compound  space group  method  result
InFe17O24  Imm2, #44  r²SCAN+U  avg. Bader charge (Fe) 1.73 e; avg. Bader charge (In) 1.90 e; avg. Bader charge (O) -1.31 e
ZrBa2F8  Pnma, #62  r²SCAN  valence-band separation Ev1 − Ev2 0.00 eV
YB3O6  Ibam  r²SCAN  rate of change of the band gap with pressure 39.9 meV/GPa; calculated volumetric deformation potential of the energy gap -5.96 eV; calculated logarithmic volume derivative of the minimum direct bandgap -6.54 eV; bulk modulus −V(∂P/∂V) 149 GPa
Ga2Pd5  Pnma, #62  r²SCAN  modulus of rigidity (G) 57.7 GPa; E 155 GPa; Poisson's ratio σ 0.35; theoretical density 10.9 g/cm3; bulk modulus −V(∂P/∂V) 169 GPa; universal elastic anisotropy index 0.15
AuVHf2N  P4/mmm, #123  r²SCAN  electronic density of states at the Fermi level N(EF) 0.31 per eV per atom
MnCs2Br2Cl4  I4/mmm, #139  r²SCAN+U+rVV10  valence-band hole effective mass within the ab plane 2.4 m₀; hole mass parallel to the c-axis 1.2 m₀
Al3OsSc3Si2  P-62m, #189  r²SCAN  avg. Im ε_inter for λ from 800 to 2500 nm 21
AgIn5Se8  C2  r²SCAN+rVV10  nearest-neighbour In–Se distance 2.55 Å; nearest-neighbour Ag–Se distance 2.62 Å
magnesium cobalt pyrophosphate (MgCoP2O7)  P-1, #2  r²SCAN+U  hole effective mass at 6° from the normal to the ac plane 6.8 m₀; m*h (∥ [101]) 32 m₀
Ir7Ni2Sr3  R-3m, #166  r²SCAN  ρλ along the worst axis 19.9 ×10⁻¹⁶ Ω m²
FeBi2F8  C2/m, #12  r²SCAN+U+rVV10  magnitude of the Fe spin magnetic moment with spin-orbit coupling 3.52 μ_B
MoAl3Mg2S8  R-3m, #166  r²SCAN  average spin moment per Mo atom including induced moments 3 μ_B
SnBaH2Cl8  P-1, #2  r²SCAN+rVV10 shifted to the HSE06 gap  n(589 nm) at 35° from the a axis 1.74; n (λ = 589 nm, E at 39° to b) 1.76; n (λ = 589 nm, E at 15° to c) 1.85
Ag3InCl2F6  C2/m  r²SCAN  highest spin moment in any atom-centred sphere 0.34 μ_B; total energy of the lowest non-AM ordering minus that of the lowest AM ordering -22 meV per magnetic atom
RhNi4Y2Ge3  P-4m2, #115  r²SCAN  volume-normalised absorption cross-section of a small spherical particle in water over 400–700 nm 21 μm²/μm³; volume-normalised absorption cross-section of a small spherical particle in water over 700–1350 nm 6.0 μm²/μm³
Ag4SrF12  Im-3m, #229  r²SCAN  ε′(633 nm) -4.5; optical dielectric constant (imaginary part, 633 nm) 1.1